Relaxed structures from a DFT study of an adlayer of acac on Al/Cu-terminated η2-CuAl(001) (axes b < c < a)

They can include metastable forms and reference structures, such as a clean host or a free molecule. Learned potentials proposed many of the starting structures, and made any amorphous part.

A slab (Al60C5Cu55H7O2), relaxed in rev-vdW-DF2 with the first 80 atoms held:
129
Lattice="11.861 0 0 -5.7262 10.3872 0 0 0 30" pbc="T T F"
Al 3.222 1.439 6
Cu 5.719 1.651 6.026
Al -0.295 3.516 6
Cu 2.202 3.728 6.026
Al 8.048 5.594 6
Cu -1.315 5.806 6.026
Al 4.531 7.671 6
Cu 7.028 7.883 6.026
Al 1.013 9.749 6
Cu 3.511 9.961 6.026
Al 8.217 1.863 6.053
Al 4.699 3.94 6.053
Al 1.182 6.018 6.053
Al -2.335 8.095 6.053
Al 6.008 10.173 6.053
Cu 1.074 1.818 7.314
Cu 9.417 3.895 7.314
Cu 5.9 5.973 7.314
Cu 2.382 8.05 7.314
Cu -1.135 10.128 7.314
Cu 10.333 1.429 7.399
Cu 6.815 3.507 7.399
Cu 3.298 5.584 7.399
Cu -0.219 7.662 7.399
Cu -3.737 9.739 7.399
Al 5.745 1.694 8.638
Al 2.228 3.772 8.638
Al -1.29 5.849 8.638
Al 7.054 7.926 8.638
Al 3.536 10.004 8.638
Al 2.954 0.985 8.86
Al -0.563 3.063 8.86
Al 7.78 5.14 8.86
Al 4.263 7.217 8.86
Al 0.745 9.295 8.86
Al 0.163 0.276 9.083
Al 8.507 2.353 9.083
Al 4.989 4.431 9.083
Al 1.472 6.508 9.083
Al -2.046 8.586 9.083
Cu 7.436 0.541 10.321
Cu 3.919 2.618 10.321
Cu 0.401 4.696 10.321
Cu -3.116 6.773 10.321
Cu 5.227 8.851 10.321
Cu 4.834 0.152 10.406
Cu 1.317 2.229 10.406
Cu -2.201 4.307 10.406
Cu 6.143 6.384 10.406
Cu 2.625 8.462 10.406
Al 9.552 0.107 11.668
Cu 0.189 0.319 11.694
Al 2.686 0.531 11.72
Al 6.035 2.185 11.668
Cu 8.532 2.397 11.694
Al -0.832 2.608 11.72
Al 2.517 4.262 11.668
Cu 5.015 4.474 11.694
Al 7.512 4.686 11.72
Al -1 6.34 11.668
Cu 1.497 6.551 11.694
Al 3.995 6.763 11.72
Al -4.518 8.417 11.668
Cu -2.02 8.629 11.694
Al 0.477 8.841 11.72
Cu 7.404 0.486 12.982
Cu 3.886 2.564 12.982
Cu 0.369 4.641 12.982
Cu -3.148 6.718 12.982
Cu 5.195 8.796 12.982
Cu 4.802 0.097 13.067
Cu 1.284 2.175 13.067
Cu -2.233 4.252 13.067
Cu 6.111 6.33 13.067
Cu 2.593 8.407 13.067
Al 0.214 0.362 14.305
Al 8.557 2.44 14.305
Al 5.04 4.517 14.305
Al 1.523 6.595 14.305
Al -1.995 8.672 14.305
Al 5.781 1.755 14.53
Al 2.262 3.85 14.53
Al 3.589 10.072 14.53
Al -1.255 5.889 14.578
Al 7.072 7.977 14.578
Al 2.984 1.036 14.744
Al 7.789 5.156 14.679
Al 0.775 9.346 14.744
Al -0.512 3.103 14.755
Al 4.273 7.282 14.755
Cu 10.249 1.3 16.064
Cu 6.726 3.356 16.056
Cu 3.225 5.449 16.064
Cu -2.864 7.2 16.103
Cu -0.327 7.558 16.067
Cu -3.776 9.594 16.067
Cu 7.702 0.984 16.177
Cu 4.178 3.065 16.177
Cu 0.626 5.181 16.231
Cu 5.543 9.282 16.231
Al 0.603 1.024 17.06
Al 8.947 3.11 17.114
Al 5.439 5.181 17.114
Cu 7.866 5.285 17.119
Al 1.914 7.254 17.06
Cu 3.051 1.142 17.244
Cu 0.836 9.455 17.244
Al 5.492 1.266 17.279
Cu -0.483 3.258 17.254
Al 1.996 3.409 17.308
Cu 4.395 7.382 17.254
Al 3.33 9.626 17.308
Al -1.669 9.224 17.404
Al -1.539 5.578 17.545
Al 6.936 7.578 17.545
O -1.553 6.329 19.209
O -4.26 7.929 19.209
C -1.181 7.491 19.648
C -3.422 8.815 19.648
H 0.898 6.958 19.719
C -1.999 8.664 19.664
H -4.892 10.379 19.72
H -1.496 9.516 20.13
C 0.168 7.548 20.298
C -4.023 10.024 20.299
H 2.42 0.456 20.431
H 0.541 8.571 20.43
H 0.092 7.063 21.289
H -4.411 9.723 21.29

A slab (Al60C5Cu55H7O2), relaxed in rev-vdW-DF2 with the first 80 atoms held:
129
Lattice="11.861 0 0 -5.7262 10.3872 0 0 0 30" pbc="T T F"
Al 3.222 1.439 6
Cu 5.719 1.651 6.026
Al -0.295 3.516 6
Cu 2.202 3.728 6.026
Al 8.048 5.594 6
Cu -1.315 5.806 6.026
Al 4.531 7.671 6
Cu 7.028 7.883 6.026
Al 1.013 9.749 6
Cu 3.511 9.961 6.026
Al 8.217 1.863 6.053
Al 4.699 3.94 6.053
Al 1.182 6.018 6.053
Al -2.335 8.095 6.053
Al 6.008 10.173 6.053
Cu 1.074 1.818 7.314
Cu 9.417 3.895 7.314
Cu 5.9 5.973 7.314
Cu 2.382 8.05 7.314
Cu -1.135 10.128 7.314
Cu 10.333 1.429 7.399
Cu 6.815 3.507 7.399
Cu 3.298 5.584 7.399
Cu -0.219 7.662 7.399
Cu -3.737 9.739 7.399
Al 5.745 1.694 8.638
Al 2.228 3.772 8.638
Al -1.29 5.849 8.638
Al 7.054 7.926 8.638
Al 3.536 10.004 8.638
Al 2.954 0.985 8.86
Al -0.563 3.063 8.86
Al 7.78 5.14 8.86
Al 4.263 7.217 8.86
Al 0.745 9.295 8.86
Al 0.163 0.276 9.083
Al 8.507 2.353 9.083
Al 4.989 4.431 9.083
Al 1.472 6.508 9.083
Al -2.046 8.586 9.083
Cu 7.436 0.541 10.321
Cu 3.919 2.618 10.321
Cu 0.401 4.696 10.321
Cu -3.116 6.773 10.321
Cu 5.227 8.851 10.321
Cu 4.834 0.152 10.406
Cu 1.317 2.229 10.406
Cu -2.201 4.307 10.406
Cu 6.143 6.384 10.406
Cu 2.625 8.462 10.406
Al 9.552 0.107 11.668
Cu 0.189 0.319 11.694
Al 2.686 0.531 11.72
Al 6.035 2.185 11.668
Cu 8.532 2.397 11.694
Al -0.832 2.608 11.72
Al 2.517 4.262 11.668
Cu 5.015 4.474 11.694
Al 7.512 4.686 11.72
Al -1 6.34 11.668
Cu 1.497 6.551 11.694
Al 3.995 6.763 11.72
Al -4.518 8.417 11.668
Cu -2.02 8.629 11.694
Al 0.477 8.841 11.72
Cu 7.404 0.486 12.982
Cu 3.886 2.564 12.982
Cu 0.369 4.641 12.982
Cu -3.148 6.718 12.982
Cu 5.195 8.796 12.982
Cu 4.802 0.097 13.067
Cu 1.284 2.175 13.067
Cu -2.233 4.252 13.067
Cu 6.111 6.33 13.067
Cu 2.593 8.407 13.067
Al 0.214 0.362 14.305
Al 8.557 2.44 14.305
Al 5.04 4.517 14.305
Al 1.523 6.595 14.305
Al -1.995 8.672 14.305
Al 5.79 1.771 14.529
Al -1.247 5.912 14.532
Al 7.092 7.991 14.532
Al 3.576 10.069 14.53
Al 2.253 3.824 14.565
Al 3.002 1.014 14.737
Al -0.558 3.116 14.734
Al 7.803 5.184 14.743
Al 4.288 7.263 14.738
Al 0.777 9.347 14.757
Cu 10.253 1.291 16.064
Cu 4.147 3.056 16.136
Cu 6.699 3.395 16.091
Cu 3.253 5.434 16.067
Cu -0.294 7.523 16.064
Cu -3.823 9.603 16.07
Cu 7.687 0.984 16.176
Cu 0.689 5.121 16.187
Cu -2.854 7.214 16.171
Cu 5.496 9.3 16.179
Al 0.614 1.045 17.106
Al 8.925 3.078 17.091
Al 1.904 7.204 17.116
Al -1.622 9.309 17.107
Cu 3.044 1.156 17.229
Cu -0.469 3.228 17.22
Cu 7.876 5.293 17.231
Cu 4.356 7.372 17.223
Al 5.498 1.32 17.293
Al -1.5 5.468 17.304
Al 6.793 7.482 17.267
Cu 0.839 9.448 17.262
Al 3.309 9.614 17.295
Al 5.347 5.049 17.446
Al 2.057 3.489 17.543
O 4.927 4.581 19.135
O 2.27 3.875 19.297
H 7.073 3.169 19.88
C 5.074 3.839 20.172
C 2.643 3.33 20.408
H 1.102 1.89 20.651
C 6.471 3.638 20.678
C 3.975 3.265 20.833
H 6.935 4.617 20.878
C 1.549 2.718 21.229
H 0.749 3.457 21.385
H 6.509 3.014 21.579
H 4.176 2.732 21.762
H 1.901 2.339 22.195

A slab (Al60C5Cu55H7O2), relaxed in rev-vdW-DF2 with the first 80 atoms held:
129
Lattice="11.861 0 0 -5.7262 10.3872 0 0 0 30" pbc="T T F"
Al 3.222 1.439 6
Cu 5.719 1.651 6.026
Al -0.295 3.516 6
Cu 2.202 3.728 6.026
Al 8.048 5.594 6
Cu -1.315 5.806 6.026
Al 4.531 7.671 6
Cu 7.028 7.883 6.026
Al 1.013 9.749 6
Cu 3.511 9.961 6.026
Al 8.217 1.863 6.053
Al 4.699 3.94 6.053
Al 1.182 6.018 6.053
Al -2.335 8.095 6.053
Al 6.008 10.173 6.053
Cu 1.074 1.818 7.314
Cu 9.417 3.895 7.314
Cu 5.9 5.973 7.314
Cu 2.382 8.05 7.314
Cu -1.135 10.128 7.314
Cu 10.333 1.429 7.399
Cu 6.815 3.507 7.399
Cu 3.298 5.584 7.399
Cu -0.219 7.662 7.399
Cu -3.737 9.739 7.399
Al 5.745 1.694 8.638
Al 2.228 3.772 8.638
Al -1.29 5.849 8.638
Al 7.054 7.926 8.638
Al 3.536 10.004 8.638
Al 2.954 0.985 8.86
Al -0.563 3.063 8.86
Al 7.78 5.14 8.86
Al 4.263 7.217 8.86
Al 0.745 9.295 8.86
Al 0.163 0.276 9.083
Al 8.507 2.353 9.083
Al 4.989 4.431 9.083
Al 1.472 6.508 9.083
Al -2.046 8.586 9.083
Cu 7.436 0.541 10.321
Cu 3.919 2.618 10.321
Cu 0.401 4.696 10.321
Cu -3.116 6.773 10.321
Cu 5.227 8.851 10.321
Cu 4.834 0.152 10.406
Cu 1.317 2.229 10.406
Cu -2.201 4.307 10.406
Cu 6.143 6.384 10.406
Cu 2.625 8.462 10.406
Al 9.552 0.107 11.668
Cu 0.189 0.319 11.694
Al 2.686 0.531 11.72
Al 6.035 2.185 11.668
Cu 8.532 2.397 11.694
Al -0.832 2.608 11.72
Al 2.517 4.262 11.668
Cu 5.015 4.474 11.694
Al 7.512 4.686 11.72
Al -1 6.34 11.668
Cu 1.497 6.551 11.694
Al 3.995 6.763 11.72
Al -4.518 8.417 11.668
Cu -2.02 8.629 11.694
Al 0.477 8.841 11.72
Cu 7.404 0.486 12.982
Cu 3.886 2.564 12.982
Cu 0.369 4.641 12.982
Cu -3.148 6.718 12.982
Cu 5.195 8.796 12.982
Cu 4.802 0.097 13.067
Cu 1.284 2.175 13.067
Cu -2.233 4.252 13.067
Cu 6.111 6.33 13.067
Cu 2.593 8.407 13.067
Al 0.214 0.362 14.305
Al 8.557 2.44 14.305
Al 5.04 4.517 14.305
Al 1.523 6.595 14.305
Al -1.995 8.672 14.305
Al 5.783 1.76 14.529
Al 2.268 3.841 14.525
Al -1.254 5.917 14.529
Al 3.581 10.08 14.528
Al 7.088 7.975 14.565
Al 2.981 1.031 14.743
Al -0.536 3.1 14.739
Al 7.824 5.169 14.737
Al 4.263 7.27 14.734
Al 0.775 9.347 14.758
Cu 10.29 1.272 16.089
Cu 6.73 3.368 16.066
Cu 3.219 5.44 16.068
Cu -0.305 7.528 16.065
Cu 5.496 9.262 16.138
Cu -3.851 9.63 16.066
Cu 7.701 0.973 16.172
Cu 4.177 3.062 16.179
Cu 0.659 5.135 16.169
Cu -2.884 7.226 16.183
Al 8.932 3.055 17.108
Al 5.434 5.184 17.124
Al 1.9 7.228 17.108
Al -1.636 9.313 17.095
Cu 3.03 1.134 17.237
Cu -0.481 3.213 17.225
Al 1.955 3.317 17.249
Cu 7.874 5.296 17.226
Cu 4.358 7.373 17.224
Al 5.511 1.308 17.298
Al -1.526 5.467 17.29
Cu 0.841 9.452 17.264
Al 3.337 9.621 17.305
Al 0.493 0.852 17.481
Al 6.856 7.609 17.515
O 7.099 8.264 19.169
O 0.235 0.542 19.253
H -2.446 7.157 19.948
C -4.04 8.544 20.195
C 0.901 0.521 20.36
H 1.288 2.6 20.563
C -3.164 7.456 20.734
C -4.083 9.807 20.806
H 8.091 6.561 20.947
C 0.853 1.784 21.166
H -0.197 2.059 21.349
H -2.616 7.76 21.633
H -3.515 9.931 21.727
H 1.388 1.703 22.119

A slab (Al60C5Cu55H7O2), relaxed in rev-vdW-DF2 with the first 80 atoms held:
129
Lattice="11.861 0 0 -5.7262 10.3872 0 0 0 30" pbc="T T F"
Al 3.222 1.439 6
Cu 5.719 1.651 6.026
Al -0.295 3.516 6
Cu 2.202 3.728 6.026
Al 8.048 5.594 6
Cu -1.315 5.806 6.026
Al 4.531 7.671 6
Cu 7.028 7.883 6.026
Al 1.013 9.749 6
Cu 3.511 9.961 6.026
Al 8.217 1.863 6.053
Al 4.699 3.94 6.053
Al 1.182 6.018 6.053
Al -2.335 8.095 6.053
Al 6.008 10.173 6.053
Cu 1.074 1.818 7.314
Cu 9.417 3.895 7.314
Cu 5.9 5.973 7.314
Cu 2.382 8.05 7.314
Cu -1.135 10.128 7.314
Cu 10.333 1.429 7.399
Cu 6.815 3.507 7.399
Cu 3.298 5.584 7.399
Cu -0.219 7.662 7.399
Cu -3.737 9.739 7.399
Al 5.745 1.694 8.638
Al 2.228 3.772 8.638
Al -1.29 5.849 8.638
Al 7.054 7.926 8.638
Al 3.536 10.004 8.638
Al 2.954 0.985 8.86
Al -0.563 3.063 8.86
Al 7.78 5.14 8.86
Al 4.263 7.217 8.86
Al 0.745 9.295 8.86
Al 0.163 0.276 9.083
Al 8.507 2.353 9.083
Al 4.989 4.431 9.083
Al 1.472 6.508 9.083
Al -2.046 8.586 9.083
Cu 7.436 0.541 10.321
Cu 3.919 2.618 10.321
Cu 0.401 4.696 10.321
Cu -3.116 6.773 10.321
Cu 5.227 8.851 10.321
Cu 4.834 0.152 10.406
Cu 1.317 2.229 10.406
Cu -2.201 4.307 10.406
Cu 6.143 6.384 10.406
Cu 2.625 8.462 10.406
Al 9.552 0.107 11.668
Cu 0.189 0.319 11.694
Al 2.686 0.531 11.72
Al 6.035 2.185 11.668
Cu 8.532 2.397 11.694
Al -0.832 2.608 11.72
Al 2.517 4.262 11.668
Cu 5.015 4.474 11.694
Al 7.512 4.686 11.72
Al -1 6.34 11.668
Cu 1.497 6.551 11.694
Al 3.995 6.763 11.72
Al -4.518 8.417 11.668
Cu -2.02 8.629 11.694
Al 0.477 8.841 11.72
Cu 7.404 0.486 12.982
Cu 3.886 2.564 12.982
Cu 0.369 4.641 12.982
Cu -3.148 6.718 12.982
Cu 5.195 8.796 12.982
Cu 4.802 0.097 13.067
Cu 1.284 2.175 13.067
Cu -2.233 4.252 13.067
Cu 6.111 6.33 13.067
Cu 2.593 8.407 13.067
Al 0.214 0.362 14.305
Al 8.557 2.44 14.305
Al 5.04 4.517 14.305
Al 1.523 6.595 14.305
Al -1.995 8.672 14.305
Al 5.779 1.773 14.53
Al 7.106 7.994 14.53
Al 3.572 10.064 14.53
Al 2.263 3.812 14.578
Al -1.271 5.899 14.578
Al -0.554 3.078 14.678
Al 4.292 7.268 14.744
Al 0.775 9.345 14.744
Al 3.006 1.026 14.755
Al 7.79 5.205 14.755
Cu 10.244 1.278 16.055
Cu 6.743 3.371 16.064
Cu 0.654 5.123 16.104
Cu 3.191 5.479 16.068
Cu -0.259 7.516 16.068
Cu -3.82 9.61 16.064
Cu 7.696 0.987 16.177
Cu 4.144 3.103 16.232
Cu -2.8 7.204 16.232
Cu 5.493 9.293 16.177
Al 0.603 1.032 17.114
Al 8.957 3.104 17.114
Cu -0.477 3.208 17.119
Al 5.432 5.176 17.061
Al -1.606 9.333 17.061
Cu 4.353 7.377 17.244
Cu 0.842 9.45 17.245
Cu 3.035 1.18 17.255
Al 5.513 1.331 17.308
Cu 7.913 5.305 17.255
Al 6.848 7.548 17.308
Al 3.284 9.576 17.279
Al 1.85 7.147 17.402
Al 1.979 3.5 17.545
Al -1.406 5.5 17.546
O 1.964 4.249 19.21
O -0.74 5.849 19.21
C 2.338 5.41 19.65
C 0.098 6.736 19.65
H 4.412 4.869 19.715
C 1.521 6.585 19.665
H -1.373 8.295 19.714
H 2.025 7.436 20.13
C 3.689 5.464 20.297
C -0.504 7.945 20.297
H 4.067 6.485 20.423
H 0.209 8.768 20.425
H 3.615 4.982 21.289
H -0.893 7.649 21.288

A slab (Al60C5Cu55H7O2), relaxed in rev-vdW-DF2 with the first 80 atoms held:
129
Lattice="11.861 0 0 -5.7262 10.3872 0 0 0 30" pbc="T T F"
Al 3.222 1.439 6
Cu 5.719 1.651 6.026
Al -0.295 3.516 6
Cu 2.202 3.728 6.026
Al 8.048 5.594 6
Cu -1.315 5.806 6.026
Al 4.531 7.671 6
Cu 7.028 7.883 6.026
Al 1.013 9.749 6
Cu 3.511 9.961 6.026
Al 8.217 1.863 6.053
Al 4.699 3.94 6.053
Al 1.182 6.018 6.053
Al -2.335 8.095 6.053
Al 6.008 10.173 6.053
Cu 1.074 1.818 7.314
Cu 9.417 3.895 7.314
Cu 5.9 5.973 7.314
Cu 2.382 8.05 7.314
Cu -1.135 10.128 7.314
Cu 10.333 1.429 7.399
Cu 6.815 3.507 7.399
Cu 3.298 5.584 7.399
Cu -0.219 7.662 7.399
Cu -3.737 9.739 7.399
Al 5.745 1.694 8.638
Al 2.228 3.772 8.638
Al -1.29 5.849 8.638
Al 7.054 7.926 8.638
Al 3.536 10.004 8.638
Al 2.954 0.985 8.86
Al -0.563 3.063 8.86
Al 7.78 5.14 8.86
Al 4.263 7.217 8.86
Al 0.745 9.295 8.86
Al 0.163 0.276 9.083
Al 8.507 2.353 9.083
Al 4.989 4.431 9.083
Al 1.472 6.508 9.083
Al -2.046 8.586 9.083
Cu 7.436 0.541 10.321
Cu 3.919 2.618 10.321
Cu 0.401 4.696 10.321
Cu -3.116 6.773 10.321
Cu 5.227 8.851 10.321
Cu 4.834 0.152 10.406
Cu 1.317 2.229 10.406
Cu -2.201 4.307 10.406
Cu 6.143 6.384 10.406
Cu 2.625 8.462 10.406
Al 9.552 0.107 11.668
Cu 0.189 0.319 11.694
Al 2.686 0.531 11.72
Al 6.035 2.185 11.668
Cu 8.532 2.397 11.694
Al -0.832 2.608 11.72
Al 2.517 4.262 11.668
Cu 5.015 4.474 11.694
Al 7.512 4.686 11.72
Al -1 6.34 11.668
Cu 1.497 6.551 11.694
Al 3.995 6.763 11.72
Al -4.518 8.417 11.668
Cu -2.02 8.629 11.694
Al 0.477 8.841 11.72
Cu 7.404 0.486 12.982
Cu 3.886 2.564 12.982
Cu 0.369 4.641 12.982
Cu -3.148 6.718 12.982
Cu 5.195 8.796 12.982
Cu 4.802 0.097 13.067
Cu 1.284 2.175 13.067
Cu -2.233 4.252 13.067
Cu 6.111 6.33 13.067
Cu 2.593 8.407 13.067
Al 0.214 0.362 14.305
Al 8.557 2.44 14.305
Al 5.04 4.517 14.305
Al 1.523 6.595 14.305
Al -1.995 8.672 14.305
Al 5.785 1.76 14.529
Al 2.273 3.847 14.528
Al 7.096 7.991 14.53
Al 3.578 10.073 14.525
Al -1.264 5.903 14.565
Al -0.518 3.088 14.734
Al 7.785 5.192 14.737
Al 4.282 7.259 14.739
Al 0.772 9.341 14.743
Al 2.986 1.037 14.758
Cu 10.245 1.29 16.068
Cu 6.736 3.365 16.066
Cu 0.633 5.129 16.137
Cu 3.182 5.47 16.088
Cu -0.259 7.509 16.066
Cu -3.812 9.599 16.065
Cu 7.701 0.981 16.179
Cu 4.17 3.059 16.173
Cu -2.831 7.195 16.184
Cu 5.488 9.288 16.169
Al 0.587 0.998 17.108
Al 8.952 3.107 17.124
Al 5.399 5.142 17.107
Al -1.606 9.295 17.095
Cu -0.472 3.221 17.224
Cu 7.872 5.298 17.227
Cu 4.356 7.362 17.224
Cu 0.84 9.433 17.237
Al 3.27 9.546 17.25
Cu 3.046 1.144 17.264
Al 5.52 1.303 17.298
Al 1.989 3.412 17.305
Al 6.835 7.535 17.291
Al -1.472 5.523 17.515
Al 1.818 7.075 17.48
O -1.008 6.05 19.168
O 1.679 6.694 19.252
H -3.094 7.534 19.961
C -1.108 6.811 20.199
C 1.343 7.26 20.363
H 2.98 8.597 20.574
C -2.483 7.049 20.743
C 0.02 7.378 20.812
H -2.97 6.085 20.956
C 2.474 7.818 21.172
H 3.221 7.029 21.347
H -2.479 7.673 21.644
H -0.142 7.929 21.737
H 2.148 8.241 22.129

A slab (Al60C10Cu55H14O4), relaxed in rev-vdW-DF2 with the first 80 atoms held:
143
Lattice="11.861 0 0 -5.7262 10.3872 0 0 0 30" pbc="T T F"
Al 3.222 1.439 6
Cu 5.719 1.651 6.026
Al -0.295 3.516 6
Cu 2.202 3.728 6.026
Al 8.048 5.594 6
Cu -1.315 5.806 6.026
Al 4.531 7.671 6
Cu 7.028 7.883 6.026
Al 1.013 9.749 6
Cu 3.511 9.961 6.026
Al 8.217 1.863 6.053
Al 4.699 3.94 6.053
Al 1.182 6.018 6.053
Al -2.335 8.095 6.053
Al 6.008 10.173 6.053
Cu 1.074 1.818 7.314
Cu 9.417 3.895 7.314
Cu 5.9 5.973 7.314
Cu 2.382 8.05 7.314
Cu -1.135 10.128 7.314
Cu 10.333 1.429 7.399
Cu 6.815 3.507 7.399
Cu 3.298 5.584 7.399
Cu -0.219 7.662 7.399
Cu -3.737 9.739 7.399
Al 5.745 1.694 8.638
Al 2.228 3.772 8.638
Al -1.29 5.849 8.638
Al 7.054 7.926 8.638
Al 3.536 10.004 8.638
Al 2.954 0.985 8.86
Al -0.563 3.063 8.86
Al 7.78 5.14 8.86
Al 4.263 7.217 8.86
Al 0.745 9.295 8.86
Al 0.163 0.276 9.083
Al 8.507 2.353 9.083
Al 4.989 4.431 9.083
Al 1.472 6.508 9.083
Al -2.046 8.586 9.083
Cu 7.436 0.541 10.321
Cu 3.919 2.618 10.321
Cu 0.401 4.696 10.321
Cu -3.116 6.773 10.321
Cu 5.227 8.851 10.321
Cu 4.834 0.152 10.406
Cu 1.317 2.229 10.406
Cu -2.201 4.307 10.406
Cu 6.143 6.384 10.406
Cu 2.625 8.462 10.406
Al 9.552 0.107 11.668
Cu 0.189 0.319 11.694
Al 2.686 0.531 11.72
Al 6.035 2.185 11.668
Cu 8.532 2.397 11.694
Al -0.832 2.608 11.72
Al 2.517 4.262 11.668
Cu 5.015 4.474 11.694
Al 7.512 4.686 11.72
Al -1 6.34 11.668
Cu 1.497 6.551 11.694
Al 3.995 6.763 11.72
Al -4.518 8.417 11.668
Cu -2.02 8.629 11.694
Al 0.477 8.841 11.72
Cu 7.404 0.486 12.982
Cu 3.886 2.564 12.982
Cu 0.369 4.641 12.982
Cu -3.148 6.718 12.982
Cu 5.195 8.796 12.982
Cu 4.802 0.097 13.067
Cu 1.284 2.175 13.067
Cu -2.233 4.252 13.067
Cu 6.111 6.33 13.067
Cu 2.593 8.407 13.067
Al 0.214 0.362 14.305
Al 8.557 2.44 14.305
Al 5.04 4.517 14.305
Al 1.523 6.595 14.305
Al -1.995 8.672 14.305
Al 5.784 1.763 14.526
Al 2.262 3.85 14.525
Al -1.262 5.876 14.588
Al 7.063 7.975 14.583
Al 3.587 10.053 14.562
Al 2.984 1.031 14.738
Al -0.515 3.088 14.732
Al 7.78 5.148 14.668
Al 4.282 7.255 14.723
Al 0.747 9.344 14.715
Cu 7.706 0.946 16.125
Cu 10.211 1.327 16.063
Cu 6.765 3.33 16.076
Cu 3.23 5.442 16.057
Cu -2.869 7.199 16.096
Cu -0.325 7.551 16.055
Cu -3.79 9.599 16.064
Cu 4.184 3.058 16.17
Cu 0.634 5.191 16.226
Cu 5.513 9.3 16.235
Al 1.949 7.292 17.042
Al 0.567 1.033 17.051
Al 5.461 5.165 17.098
Cu 7.894 5.26 17.097
Cu 3.042 1.142 17.232
Cu -0.523 3.275 17.208
Cu 4.415 7.369 17.203
Cu 0.827 9.45 17.198
Al 5.511 1.266 17.274
Al 1.977 3.403 17.288
Al -1.672 9.22 17.381
Al 8.857 2.978 17.475
Al -1.547 5.56 17.541
Al 6.939 7.581 17.542
Al 3.357 9.684 17.512
O 8.624 2.408 19.18
O -1.527 6.329 19.207
O -4.262 7.926 19.218
O 3.527 10.131 19.23
C -1.159 7.506 19.626
C -3.409 8.823 19.629
H 0.858 0.015 19.66
H 0.927 6.993 19.66
C -1.99 8.666 19.654
H -1.485 9.529 20.098
C -4.003 10.053 20.25
C 0.204 7.58 20.251
H 2.445 0.487 20.351
C 9.047 2.408 20.395
H 0.57 8.609 20.359
C 3.852 10.356 20.449
H -2.109 4.408 20.605
H 5.111 8.646 20.694
C 9.499 1.242 21.035
H 8.053 4.194 21.018
C 9.046 3.725 21.109
C 4.305 9.162 21.24
H 0.156 7.107 21.25
H 3.472 8.445 21.317
H -4.388 9.791 21.253
H 9.801 1.33 22.078
H 9.321 3.632 22.167
H 4.645 9.428 22.249

A slab (Al60C10Cu55H14O4), relaxed in rev-vdW-DF2 with the first 80 atoms held:
143
Lattice="11.861 0 0 -5.7262 10.3872 0 0 0 30" pbc="T T F"
Al 3.222 1.439 6
Cu 5.719 1.651 6.026
Al -0.295 3.516 6
Cu 2.202 3.728 6.026
Al 8.048 5.594 6
Cu -1.315 5.806 6.026
Al 4.531 7.671 6
Cu 7.028 7.883 6.026
Al 1.013 9.749 6
Cu 3.511 9.961 6.026
Al 8.217 1.863 6.053
Al 4.699 3.94 6.053
Al 1.182 6.018 6.053
Al -2.335 8.095 6.053
Al 6.008 10.173 6.053
Cu 1.074 1.818 7.314
Cu 9.417 3.895 7.314
Cu 5.9 5.973 7.314
Cu 2.382 8.05 7.314
Cu -1.135 10.128 7.314
Cu 10.333 1.429 7.399
Cu 6.815 3.507 7.399
Cu 3.298 5.584 7.399
Cu -0.219 7.662 7.399
Cu -3.737 9.739 7.399
Al 5.745 1.694 8.638
Al 2.228 3.772 8.638
Al -1.29 5.849 8.638
Al 7.054 7.926 8.638
Al 3.536 10.004 8.638
Al 2.954 0.985 8.86
Al -0.563 3.063 8.86
Al 7.78 5.14 8.86
Al 4.263 7.217 8.86
Al 0.745 9.295 8.86
Al 0.163 0.276 9.083
Al 8.507 2.353 9.083
Al 4.989 4.431 9.083
Al 1.472 6.508 9.083
Al -2.046 8.586 9.083
Cu 7.436 0.541 10.321
Cu 3.919 2.618 10.321
Cu 0.401 4.696 10.321
Cu -3.116 6.773 10.321
Cu 5.227 8.851 10.321
Cu 4.834 0.152 10.406
Cu 1.317 2.229 10.406
Cu -2.201 4.307 10.406
Cu 6.143 6.384 10.406
Cu 2.625 8.462 10.406
Al 9.552 0.107 11.668
Cu 0.189 0.319 11.694
Al 2.686 0.531 11.72
Al 6.035 2.185 11.668
Cu 8.532 2.397 11.694
Al -0.832 2.608 11.72
Al 2.517 4.262 11.668
Cu 5.015 4.474 11.694
Al 7.512 4.686 11.72
Al -1 6.34 11.668
Cu 1.497 6.551 11.694
Al 3.995 6.763 11.72
Al -4.518 8.417 11.668
Cu -2.02 8.629 11.694
Al 0.477 8.841 11.72
Cu 7.404 0.486 12.982
Cu 3.886 2.564 12.982
Cu 0.369 4.641 12.982
Cu -3.148 6.718 12.982
Cu 5.195 8.796 12.982
Cu 4.802 0.097 13.067
Cu 1.284 2.175 13.067
Cu -2.233 4.252 13.067
Cu 6.111 6.33 13.067
Cu 2.593 8.407 13.067
Al 0.214 0.362 14.305
Al 8.557 2.44 14.305
Al 5.04 4.517 14.305
Al 1.523 6.595 14.305
Al -1.995 8.672 14.305
Al 5.782 1.76 14.525
Al 2.258 3.837 14.532
Al 3.581 10.082 14.524
Al -1.265 5.891 14.574
Al 7.095 7.984 14.557
Al 2.976 1.017 14.72
Al -0.526 3.083 14.722
Al 7.792 5.172 14.707
Al 4.264 7.268 14.728
Al 0.773 9.337 14.733
Cu 10.291 1.269 16.087
Cu 6.736 3.363 16.055
Cu 3.21 5.444 16.062
Cu -2.864 7.204 16.149
Cu -0.333 7.551 16.054
Cu 5.503 9.254 16.127
Cu -3.815 9.605 16.086
Cu 7.708 0.987 16.172
Cu 4.176 3.068 16.163
Cu 0.627 5.152 16.189
Al 8.964 3.111 17.081
Al 5.45 5.191 17.082
Al 1.87 7.218 17.106
Cu 3.029 1.139 17.188
Al 5.476 1.257 17.25
Cu -0.472 3.215 17.195
Cu 7.893 5.301 17.178
Cu 4.356 7.37 17.21
Cu 0.836 9.451 17.214
Al 1.959 3.341 17.267
Al 3.321 9.602 17.278
Al 0.531 0.864 17.446
Al -1.701 9.207 17.407
Al 6.905 7.622 17.51
Al -1.476 5.568 17.559
O -1.811 8.611 19.093
O 0.299 0.292 19.155
O -1.209 5.961 19.295
O 7.034 7.977 19.286
H 9.913 1.566 19.72
C 11.332 0.023 20.107
C 6.282 8.016 20.338
C -2.047 8.571 20.347
H 5.688 5.983 20.455
C -1.537 6.139 20.528
H -3.321 10.271 20.477
C 10.459 1.144 20.582
C 5.562 9.151 20.728
H 4.09 0.197 20.91
H -0.765 1.957 20.97
H -2.238 4.186 21.003
C -2.454 9.852 21.012
C 6.172 6.735 21.106
C -1.914 7.373 21.072
H -0.512 4.432 21.302
H 7.181 6.354 21.329
H 9.748 0.83 21.356
C -1.5 4.909 21.39
H 4.907 9.05 21.593
H 5.595 6.84 22.032
H -2.13 7.404 22.139
H -2.695 9.718 22.073
H -1.717 5.122 22.444
